Computed values

| Crystal | System | Functional | Minimum bond length at Fe in the minimum-energy configuration at the domain wall [Å] | QTAIM (Bader) net charge of Fe at its lowest-energy position at the domain wall [e] | Magnetic moment of Fe (at its best place at the wall) [μB] | Shortest iron bond in the energetically preferred domain [Å] | q_Bader(Fe) in the preferred domain [e] | Magnetic moment of Fe (in its preferred domain) [μB] |
|---|---|---|---|---|---|---|---|---|
| Fe_Ti–V_O defect complex at the 180° (100) domain wall in tetragonal PbTiO3 | with a and b clamped to SrTiO3, charge +1, defect at (0.5, 0.5, 0.5) and (0, 0.5, 0.5) of the non-polar parent's cell, one defect per 65 Å² of wall | r2SCAN+rVV10 | 1.87 | 1.77 | 4.00 | 1.85 | 1.75 | 3.98 |